{"compound": "bixbyite In2O3", "space_group": "No. 206", "system": "Al-for-In substitution complexed with a Ga-for-In substitution, charge +1, spin 1/2, on the In site with 6 O at a mean 2.18 Å and the In site with 6 O at a mean 2.19 Å, about C1 symmetry, nucleus: In with 6 O at 2.09 to 2.36 Å, 4.77 Å from the atom with the most spin", "method": "PBEsol on HSE06 geometries", "e²Qq/h of ¹¹⁵In [MHz]": -202, "net spin within the atom's Voronoi cell [electrons]": 0.002}